Computed values

formula; system; functional; remark; result
amorphous Si3N4 functionalized with NH2 (4.3/nm²) and NH (4.3/nm²); etch step (*N)2(*NH)Si(NH2) + H2O(g) → (*N)2(*NH)Si(OH) + NH3(g) (H2O replacing NH2), Si site with initial Si-N bond lengths of 1.71, 1.71, 1.81 and 1.85 Å, cleavage of the 1.71 Å bond, 1.16 nm² surface cell; RPBE//r2SCAN+rVV10; "not checked against measurements; one patch of a glass that a learned potential made; one site of one small amorphous model; the surface is metastable, as it has a lower form"; adsorption energy before reaction (negative if bound) -0.23 eV
non-crystalline SiO2 with 4.1 F atoms per square nanometre; "etch step (*O)SiF3 + Cl2(g) → *OCl + SiClF3(g) (Cl2 breaking the last Si-O back bond; once the site has reacted with 1 HF), four-coordinate silicon site, initial bond distances 1.56, 1.56 and 1.57 Å to fluorine and 1.60 Å to oxygen, 1.45 nm² cell"; r2SCAN+rVV10; "not checked against measurements; one patch of a glass that a learned potential made; one site of one small amorphous model; the surface is metastable, as it has a lower form"; "adsorption energy before reaction (negative if bound) -0.24 eV; reaction energy (from the separated reactants to the separated products) 1.42 eV; reaction energy (from the separated reactants to the separated products, at the best site found) 1.29 eV; reaction energy (from the separated reactants to the adsorbed products, before desorption) 1.05 eV; desorption energy of the gaseous product 0.38 eV"
H-covered Ge(001)-2×1; "reaction Si3H8(g) + H* → Si2H5* + SiH4(g) (exchange with a surface group; the molecule's Si atom gives one of its own H atoms to the leaving group, and takes the surface's) at a surface Ge atom, 2.56 nm² cell"; rev-vdW-DF2//r2SCAN+rVV10; not checked against measurements; "adsorption energy before reaction (negative if bound) -0.42 eV; reaction energy (from the separated reactants to the separated products) -0.54 eV; reaction energy (from the separated reactants to the adsorbed products, before desorption) -0.70 eV; desorption energy of the gaseous product 0.17 eV"
Si(100)-(2×1), with one H on each dimer atom; reaction Si-H* + GeBr4 → Si-GeBr3* + HBr (ligand exchange on a hydrogen-ended surface), 1.18 nm² cell; rev-vdW-DF2//r2SCAN+rVV10; not checked against measurements; "adsorption energy before reaction (negative if bound) -0.43 eV; reaction energy (from the separated reactants to the separated products) -0.29 eV; reaction energy (from the separated reactants to the adsorbed products, before desorption) -0.48 eV; desorption energy of the gaseous product 0.20 eV"
fluorinated α-Al2O3(0001), with 15.3 F per nm²; "ligand transfer F* + AlCl(CH3)2 → CH3* + AlFCl(CH3), which hands CH3 to a top Al atom (originally bonded to 3 O and 3 F; already with 2 CH3 in place of as many F), 1.37 nm² cell"; rev-vdW-DF2//r2SCAN+rVV10; not checked against measurements; adsorption energy before reaction (negative if bound) -0.41 eV